First-principles data

Crystal & Symmetry & Case & Method & Remark & Result \\
\hline
ordered CdS$_{0.5}$Se$_{0.5}$ & #156 & aluminum at the cadmium position (AlCd) (site 3 of 6), 1 in 18 & GGA-PBEsol & doubtful & M$_{tot}$ per cell 0.251 Bohr magnetons; maximum spin magnetic moment on a single atom 0.014 Bohr magnetons \\
B1 aluminum nitride & - & (001) surface plane, 12.2 Å film & GGA-PBEsol & - & specific surface energy 1.5 J m-2 \\
ordered Hf$_{0.25}$Zr$_{0.75}$Se$_2$ & #164 & atomically thin sheet, 1 layer & rev-vdW-DF2 & - & E$_{vac}$ − E$_{CBM}$ 5.3 eV \\
ordered Sn$_{0.5}$Ge$_{0.5}$O$_2$ & #14 & (010) surface plane, 9.9 Å film & GGA-PBEsol & - & E$_{vac}$ − E$_{CBM}$ 6.6 eV \\